Simulation summary

At the RPBE on r2SCAN geometries level, Mo migration by the vacancy mechanism in Ti3SiC2 (P63/mmc) (on Si's site, paired with a vacancy of Si) (remark: not checked against measurements) shows a solute–vacancy binding energy (positive = attractive) of -0.02 eV.
According to PBEsol on r2SCAN geometries, vacancy-mediated migration of Zn in hexagonal MoC (molybdenum monocarbide) (P-6m2, #187) (on Mo's site, paired with a vacancy of Mo) (remark: not checked against measurements; the host rearranges differently round the pair and the lone vacancy) has a solute–vacancy binding energy (positive = attractive) of 0.79 eV.
At the optB86b-vdW on r2SCAN geometries level, vacancy-mediated migration of Sc in cubic NiSi2 (nickel disilicide) (Fm-3m, #225) (starting from Sc on Ni's site and a vacancy of Ni, whose lowest pair has Sc moved to Si's site) (remark: not checked against measurements; the host rearranges differently round the pair and the lone vacancy) shows a solute–vacancy binding energy (positive = attractive) of 1.68 eV.
At the PBEsol on r2SCAN geometries level, vacancy-mediated migration of Y in cubic Mo3Si (trimolybdenum silicide) (Pm-3n, #223) (on Mo's site, paired with a vacancy of Mo) (remark: not checked against measurements) shows a solute–vacancy binding energy (positive = attractive) of 1.69 eV.
According to RPBE on r2SCAN geometries, vacancy-mediated migration of Mn in orthorhombic TiSi (titanium monosilicide) (Pnma, #62) (on Ti's site, paired with a vacancy of Ti, axes b < c < a) (remark: not checked against measurements) has a solute–vacancy binding energy (positive = attractive) of 0.21 eV.
At the optB86b-vdW on r2SCAN geometries level, vacancy-mediated migration of Cu in trigonal Ni2Al3 (P-3m1, #164) (on Al's site, paired with a vacancy of Al) (remark: not checked against measurements; the host rearranges differently round the pair and the lone vacancy; in the lowest pair an atom of Ni has filled the Al vacancy and left its own site empty) shows a solute–vacancy binding energy (positive = attractive) of 0.23 eV.